Formula & Symmetry & Method & Result & experiment \\
\hline
Ga₂SrP₂ & R3̄m & HSE06 hybrid DFT & computed smallest direct gap 0.96 eV & - \\
Ge₃Te₂Se & Pnma & HSE06 hybrid DFT & computed smallest direct gap 0.61 eV & - \\
Sc(C₂H₃O₃N₂)(OH)F & P2₁ & HSE06 hybrid DFT & computed smallest direct gap 6.09 eV; ρ_calc 2.16 g/cc; E_compound − E_competing phases 50 meV/atom & - \\
barium metatantalate & P3̄1m & r2SCANh & computed smallest direct gap 5.89 eV; bandgap calculated with spin–orbit coupling (SOC) 5.71 eV; ρ_calc 7.04 g/cc; E_compound − E_competing phases 16 meV/atom & BaTa2O6 (hexagonal, P6/mmm): density 7.65 g/cm³ (experimental density); BaTa2O6 (orthorhombic): band gap 4.1 eV; BaTa2O6 (tetragonal, P4/mbm): band gap 3.8 eV \\
SnSr₃I₂ & Immm & HSE06 hybrid DFT & computed smallest direct gap 0.53 eV & - \\
IrLaTe & F4̄3m & HSE06 hybrid DFT & computed smallest direct gap 0.35 eV & - \\
BeSe & P63mc & HSE06 hybrid DFT & computed smallest direct gap 5.10 eV; bandgap calculated with spin–orbit coupling (SOC) 3.73 eV & BeSe (F-43m): band gap 4.2 eV; BeSe (zincblende, F-43m): smallest direct gap 5.5 eV (direct gap at zone centre) \\
InBiLi₂S₄ & P2/c & HSE06 hybrid DFT & computed smallest direct gap 1.89 eV & - \\
IrKO₂ & P6₃/mmc & HSE06 hybrid DFT & computed smallest direct gap 3.66 eV & - \\
SnAu₂BaTe₄ & I222 & HSE06 hybrid DFT & computed smallest direct gap 0.67 eV & - \\
InS₉ & P3̄ & HSE06 hybrid DFT & computed smallest direct gap 2.86 eV; ρ_calc 2.22 g/cc; E_compound − E_competing phases 96 meV/atom & - \\
zircon-type scandium arsenate & I4₁/amd & HSE06 hybrid DFT & computed smallest direct gap 6.00 eV & - \\